formula	symmetry	functional	photon energy hν at the 10 per micron onset of direct absorption [eV]
K4NiPd3O8	C2/m	r2SCAN+U shifted to the HSE06 gap	2.94